Simulation summary

At the PET-OMAD-S (machine-learned potential) level, RuB (P-6m2, No. 187) ((11-20) in-plane biaxial strain of +3.6%, no out-of-plane cell relaxation) (remark: without LO-TO splitting) shows a highest Γ-point phonon frequency of 503 cm^-1.